Calculated properties

RaMoF6 (R-3m), -2% biaxial strain in the (11-20) plane by r2SCAN (remark: doubtful: the cells may be in different spin or electronic states, so their differences needn't come from the stated change) => elastic strain energy -11.50 meV/atom
Ag2 Al1 (Cmmm), -0.5% [010] uniaxial strain by EAM (force field) (remark: doubtful: it relaxed to a cell whose proportions differ from the given one's by over 8%) => elastic strain energy 0.072 meV/atom, uniaxial stress (tension positive) -0.276 GPa
La4 O3 (I4/mmm), biaxially strained by +0.5% in the (001) plane by SevenNet-0 (machine-learned potential) => elastic strain energy 0.546 meV/atom, mean in-plane stress σ∥ (positive = tensile) 0.861 GPa
ordered Si0.125Ge0.875 (P-4m2), -1.5% [001] uniaxial strain by AM05 => elastic strain energy 1.529 meV/atom, uniaxial stress (tension positive) -1.405 GPa
tetradymite-type Sb2SeTe2, biaxially strained by -1% in the (11-20) plane by SCAN+rVV10 => elastic strain energy 1.456 meV/atom, mean in-plane stress σ∥ (positive = tensile) -0.733 GPa
As2 Bi4 Se3 (P-3m1), +1.5% [1-100] uniaxial strain by MACE-MPA-0+D3(BJ) (machine-learned potential) => elastic strain energy 0.742 meV/atom, uniaxial stress (tension positive) 0.592 GPa
Fe3 Ni12 Pd1 (P4/mmm), [001], [110] shear strain component = +4.5% by PET-OMat-S (machine-learned potential) => elastic strain energy 8.858 meV/atom, τ_shear 5.608 GPa
Al6 Co1 Cu2 Ir1 (P3m1), [0001], [1-100] shear strain component = +2.25% by MACE-MPA-0 (machine-learned potential) => elastic strain energy 1.712 meV/atom, τ_shear 1.641 GPa
S2 Ta1, ultrathin sheet, εyy = +2.4%, other strain components zero, y in-plane and ⊥ shortest lattice vector by MACE-MPA-0 (machine-learned potential) => elastic strain energy 5.342 meV/atom, 2D uniaxial stress σ (positive in tension) 2.215 N/m
GeSe2 (P41212), +1.5% shear strain between [100] and [001] by PET-OMat-S+D3(BJ) (machine-learned potential) => elastic strain energy 0.476 meV/atom, τ_shear 0.386 GPa
Co4 Si3 Zn1 (R3), biaxially strained by -0.8% in the (0001) plane by SevenNet-l3i5 (machine-learned potential) => elastic strain energy 1.519 meV/atom, mean in-plane stress σ∥ (positive = tensile) -2.722 GPa
η-AuSn4 (Ccce), +2% (001) biaxial strain, out-of-plane dimension fixed by PET-MAD-S 1.6 (machine-learned potential) => elastic strain energy 7.470 meV/atom, mean in-plane stress σ∥ (positive = tensile) 2.238 GPa